With rev-vdW-DF2, we obtain for the band of the symmetric Ru-C stretch of CH bonded to two C and Ru (one mode per cell) at the reacting site after the step O-H* + Ru(EtCp)2 → O-Ru(EtCp)* + EtCpH on hydroxylated α-Al2O3(0001) surface with 15.3 bridging OH groups per nm² (1.4 nm² cell) (remark: the product may have lower forms) an average bond length for the stretching mode of 2.114 Å.
With rev-vdW-DF2, we obtain for the band of the Si-O stretch of O bonded to Al and Si (mixed with the Al-O stretch of O bonded to Al and Si; one mode per cell) at the reacting site after the step Al-O-H* + HfCl4 → Al-O-HfCl3* + HCl (earlier: AlMe3 monomer binds at O-H and loses Me as CH4, then H2O replaces the grafted group's Me with OH, releasing CH4 (twice)) on α-cristobalite SiO2(101) slab bearing 4.9 single silanols (≡Si-OH) per square nanometer of surface (1.6 nm² cell) (remark: the product may have lower forms) an average bond length for the stretching mode of 1.599 Å.
With DFT-PBEsol, we obtain for the band of the Si-C stretch of CH3 bonded to two Si (one mode per cell) at the reacting site after the step SiMe3(NMe2) → SiMe3* + NMe2* on bare β-Si3N4(0001) (1.5 nm² cell) (remark: the product may have lower forms) an average bond length for the stretching mode of 1.940 Å.
With rev-vdW-DF2, we obtain for the band of the Hf-O stretch of OH bonded to Hf (mixed with the torsion of OH bonded to Hf; 3 modes per cell) at the reacting site before the step O-H* + HfI4 → O-HfI3* + HI on hydroxylated monoclinic HfO2(-111), with 2.3 terminal OH and 2.3 bridging OH per nm² (1.3 nm² cell) an average bond length for the stretching mode of 2.050 Å.
With DFT-PBEsol, we obtain for the band of the symmetric Si-Cl stretch of Cl bonded to Si (the 2nd highest in wavenumber of 3 such; one mode per cell) at the reacting site after the step O-H* + Si2Cl6 → O-Si(SiCl3)Cl2* + HCl (SiCl3 = trichlorosilyl) on amorphous InGaZnO4 with 6.9 OH/nm² (1.2 nm² cell) (remark: one small patch, and a learned potential made the glass; the product may have lower forms) an average bond length for the stretching mode of 2.059 Å.
Calculations on the band of the antisymmetric C-H stretch of CH3 bonded to N (2 modes per cell) at the reacting site after the step SiMe3(NMe2) → SiMe3* + NMe2* on bare Mo(110) (1.1 nm² cell) with r²SCAN+rVV10 (remark: the product may have lower forms) yield an average bond length for the stretching mode of 1.100 Å and a longitudinal interatomic force constant (Cartesian IFC) of the bond of 27.9 eV/Å².
With rev-vdW-DF2, we obtain for the band of the symmetric Ga-Cl stretch of Cl bonded to Ga (mixed with the Si-Ga stretch of Ga bonded to two Cl and Si; motion of the slab's own bonds; one mode per cell) at the reacting site after the step GaCl3(g) → GaCl2* + Cl* (at two bonded surface atoms (bare Si and bare Si)) on otherwise H-covered Si(110) (1.3 nm² cell) (remark: the product may have lower forms) an average bond length for the stretching mode of 2.161 Å.
Calculations on the band of the antisymmetric W-C stretch of C bonded to O and three W (mixed with the symmetric W-O stretch of O bonded to C and two W; the higher in wavenumber of 2 such; one mode per cell) at the reacting site after the step Mo(CO)6 → Mo(CO)5* + CO* on W(110) (clean) (1.1 nm² cell) with rev-vdW-DF2 (remark: the product may have lower forms) yield an average bond length for the stretching mode of 2.135 Å.
With DFT-PBEsol, we obtain for the band of the C-H stretch of CH bonded to two C and Co (5 modes per cell) at the reacting site after the step CoCp(CO)2 → Co(C5H5)(CO)* + CO* on bare Ru(0001) (1.0 nm² cell) (remark: the product may have lower forms) an average bond length for the stretching mode of 1.091 Å.
Calculations on the band of the antisymmetric C-H stretch of CH3 bonded to Si (6 modes per cell) at the reacting site before the step SiMe3* → SiMe2* + Me* (earlier: SiMe3(NMe2) dissociates at its bond to NMe2) on bare Ir(111) (1.0 nm² cell) with DFT-PBEsol yield an average bond length for the stretching mode of 1.105 Å.
Calculations on the band of the antisymmetric Co-O stretch of O bonded to three Co and Mo (one mode per cell) at the reacting site after the step MoOCl4 → MoOCl3* + Cl* on Co(0001) (clean) (0.8 nm² cell) with DFT-PBEsol (remark: the product may have lower forms) yield an average bond length for the stretching mode of 1.949 Å.